First-principles data

| Compound | Space group | Case | Method | Remark | Calculated bandgap energy [eV] |
|---|---|---|---|---|---|
| monoclinic HfTaPd10 | #12 | - | WC+SOC | - | 0.00 |
| rhombohedral Cd4SSeTe2 | #160 | (0001) biaxial strain, ε = -0.5% | DSH+SOC | - | 0.88 |
| Al4PAs3 | P-4m2 | - | PBEsol+SOC | - | 1.14 |
| tetragonal Be2Zn3S4Se | #119 | - | evGW0@r²SCAN | - | 4.28 |
| orthorhombic CsPtH2 | #63 | - | HSEsol | - | 0.00 |
| InAlS3 | R3c | -4.5% uniaxial strain along [0001], other dimensions held | TASK | - | 3.19 |
| hexagonal BaCaSbH | #187 | - | LDA | - | 0.88 |
| tetragonal Ga2At3 | #141 | - | HSE03 | - | 0.00 |
| orthorhombic ZrNbB4 | #51 | superlattice period 2 + 2 | HSE06 | - | 0.00 |
| Sn2Te5 | C2/m | - | HSE06 | - | 0.95 |
| CsKMnF2Cl4 | I-4m2 | - | PBEsol+U | - | 0.41 |
| cubic CrAu3 | #221 | - | HSE03 | not the ground state | 0.00 |
| rhombohedral YSc5AlN7 | #160 | under uniaxial strain of -3% in the [1-100] direction, other dimensions fixed | HSE06 | - | 0.89 |
| Zr4NiPd | I422 | - | HSE06 | - | 0.00 |
| TaNbRh2Pt2Zn2 | C222 | - | PBEsol | - | 0.00 |
| Sr2Ge3Al | P-6m2 | - | r²SCAN-L | - | 0.00 |